When gaseous TiCl3(OCH2CF3) (name: trichloro(2,2,2-trifluoroethoxo)titanium) is calculated with B2GP-PLYP-D3(BJ)//ωB97X-D3(BJ) (remark: not checked against measurements), the vertical ionization energy is 11.35 eV, the adiabatic ionization energy (AIE) including structural rearrangement of the cation is 10.70 eV, the vertical electron affinity is 1.61 eV, the adiabatic electron affinity is 2.42 eV and the VDE (anion) is 2.99 eV.